Calculated properties

## amorphous Si3N4, surface groups: 4.3 NH2/nm² + 4.3 NH/nm², Mo(CO)6 adsorbed on a full inhibitor layer of acetic acid (bound by AcOH + NH2* → C2H3O2* + NH3; 4.3 per nm²), 1.16 nm² surface unit cell
transition-state theory on rev-vdW-DF2//r2SCAN+rVV10 results
remark: not checked against measurements; one patch of a glass that a learned potential made; the slab has a lower form; with estimated vibrations
activation energy of non-dissociative desorption at 250 °C (Arrhenius): 0.39 eV
log10[k_des,mol (s⁻¹)] at 150 °C: 11.7
log10[k_des,mol (s⁻¹)] at 250 °C: 12.6

## bare (100) face of TiN, tricarbonyl(trimethylenemethane)ruthenium adsorbed on a full inhibitor layer of pyrrole (bound by pyrrole → C4H4N* + ½ H2; 3.9 per nm²), less one molecule per cell,, 1.78 nm² surface unit cell
transition-state theory on optB88-vdW//r2SCAN+rVV10 results
remark: not checked against measurements; the inhibitors move aside, over an unknown barrier; with estimated vibrations
activation energy of non-dissociative desorption at 250 °C (Arrhenius): 1.17 eV
log10[k_des,mol (s⁻¹)] at 150 °C: 3.5
log10[k_des,mol (s⁻¹)] at 250 °C: 6.2
log10[k_des,mol (s⁻¹)] at 350 °C: 8.0

## clean Mo(110), MoO2Br2 adsorbed on a full inhibitor layer of aniline (bound by aniline → C6H6N* + ½ H2; 2.6 per nm²), less one molecule per cell,, 1.54 nm² surface unit cell
transition-state theory on optB88-vdW//r2SCAN+rVV10 results
remark: not checked against measurements; its electronic state is in doubt; with estimated vibrations
activation energy of non-dissociative desorption at 400 °C (Arrhenius): 5.05 eV
log10[k_des,mol (s⁻¹)] at 250 °C: -30.5
log10[k_des,mol (s⁻¹)] at 400 °C: -19.6
log10[k_des,mol (s⁻¹)] at 550 °C: -12.7

## bare Ru(0001), butyltrihydroxysilane adsorbed, 1.01 nm² cell
transition-state theory on optB88-vdW//r2SCAN+rVV10 results
remark: not checked against measurements
activation energy of non-dissociative desorption at 250 °C (Arrhenius): 1.37 eV
log10[k_des,mol (s⁻¹)] at 150 °C: 2.8
log10[k_des,mol (s⁻¹)] at 250 °C: 5.9
log10[k_des,mol (s⁻¹)] at 350 °C: 8.0
log10[k_des,mol (s⁻¹)] at 450 °C: 9.5

## amorphous SiO2 with 4.1 OH/nm², MoCl5 adsorbed on a full inhibitor layer of 1,2,4-triazole (bound by triazole + OH* → C2H2N3* + H2O; 3.4 per nm²), 1.45 nm² surface unit cell
transition-state theory on rev-vdW-DF2//r2SCAN+rVV10 results
remark: not checked against measurements; one patch of a glass that a learned potential made; the slab has a lower form; with estimated vibrations
activation energy of non-dissociative desorption at 400 °C (Arrhenius): 1.27 eV
log10[k_des,mol (s⁻¹)] at 250 °C: 6.4
log10[k_des,mol (s⁻¹)] at 400 °C: 9.1
log10[k_des,mol (s⁻¹)] at 550 °C: 10.8

## bare W(110), tetrakis(ethylmethylamido)hafnium adsorbed on a full inhibitor layer of butanethiol (bound by BuSH → C4H9* + S* + ½ H2; 2.7 per nm²), less one molecule per cell,, 1.48 nm² cell
transition-state theory on rev-vdW-DF2//r2SCAN+rVV10 results
remark: not checked against measurements; with estimated vibrations
activation energy of non-dissociative desorption at 250 °C (Arrhenius): 0.94 eV
log10[k_des,mol (s⁻¹)] at 150 °C: 9.2
log10[k_des,mol (s⁻¹)] at 250 °C: 11.4
log10[k_des,mol (s⁻¹)] at 350 °C: 12.8

## amorphous HfO2 with 6.7 OH/nm², (cyclopentadienyl)tris(dimethylamido)hafnium adsorbed on a full inhibitor layer of ethanethiol (bound by EtSH + OH* → C2H5S* + H2O; 3.3 per nm²), 1.19 nm² surface unit cell
transition-state theory on r2SCAN+rVV10 results
remark: not checked against measurements; one patch of a glass that a learned potential made; with estimated vibrations
activation energy of non-dissociative desorption at 250 °C (Arrhenius): 0.77 eV
log10 of the frequency factor for molecular desorption in s⁻¹ at 250 °C: 19.1
log10[k_des,mol (s⁻¹)] at 150 °C: 9.9
log10[k_des,mol (s⁻¹)] at 250 °C: 11.7
log10[k_des,mol (s⁻¹)] at 350 °C: 12.8

## amorphous Al2O3 with 7.2 OH/nm², Mo(CO)6 adsorbed on a full inhibitor layer of hexanethiol (bound by HexSH + OH* → C6H13S* + H2O; 4.5 per nm²), less one molecule per cell,, 1.11 nm² surface unit cell
transition-state theory on optB88-vdW//r2SCAN+rVV10 results
remark: not checked against measurements; one patch of a glass that a learned potential made; the slab has a lower form; with estimated vibrations
activation energy of non-dissociative desorption at 250 °C (Arrhenius): 0.62 eV
log10[k_des,mol (s⁻¹)] at 150 °C: 9.0
log10[k_des,mol (s⁻¹)] at 250 °C: 10.5
log10[k_des,mol (s⁻¹)] at 350 °C: 11.4